* hexagonal K₄Na₂PBi (P6̄m2): PBEsol K_0 16 GPa
* In8As7Sb (P-4m2): PET-OMat-S+D3(BJ) (machine-learned potential) K_0 51 GPa
* tetragonal Fe₄Cu₅ (I4/mmm): MACE-MPA-0 (machine-learned potential) K_0 139 GPa
* trigonal ScTi₂N₃ (P3̄m1): PBEsol K_0 270 GPa
* rhombohedral LiCdTeI (R3m): PET-OMat-S+D3(BJ) (machine-learned potential) K_0 25 GPa
* LiAgZnSiSe4 (I-4): PBEsol K_0 50 GPa
* rhombohedral InBNAs (R3m): PET-OMat-S (machine-learned potential) K_0 109 GPa
* cubic LaPt₄Pd (F4̄3m): PET-MAD-S 1.6 (machine-learned potential) K_0 166 GPa
* tetragonal MgVGe (P4/nmm): HSEsol K_0 104 GPa
* rhombohedral B₂Ga₂Al₃Sb₇ (R3m): PET-OMat-S (machine-learned potential) K_0 53 GPa
* SiGe3C4 (P-43m): r²SCAN K_0 198 GPa
* monoclinic K₃BAsP (Cc): PBEsol K_0 19 GPa
* CuAu2In4 (R-3m): PET-OMat-S (machine-learned potential) K_0 64 GPa
* Ba2SrCa (P4mm): PBEsol K_0 11 GPa
* rhombohedral Ba₂In₃Ge (R3̄m): r²SCAN K_0 39 GPa
* monoclinic Ba₂Al₂O₅ (C2/m): PET-OMAD-S (machine-learned potential) K_0 109 GPa
* monoclinic Ta₃Ag₂Au (C2/m): r²SCAN K_0 185 GPa
* cubic KSrHgP (F4̄3m): PET-MAD-S 1.6 (machine-learned potential) K_0 33 GPa
* Co2FeSn3 (Cmmm): SevenNet-0 (machine-learned potential) (remark: not the ground state) K_0 120 GPa
* tetragonal Al₂CS (P4̄m2): PET-OMat-S (machine-learned potential) K_0 112 GPa
* AuCuZn (P3m1): PBEsol K_0 150 GPa
* BaSrZn2In2 (P-3m1): HSE12 K_0 35 GPa
* tetragonal Ti₅Nb₃ (P4/mmm): PET-OMAD-S (machine-learned potential) K_0 114 GPa
* CdZrO3 (Pnma): SevenNet-0 (machine-learned potential) K_0 160 GPa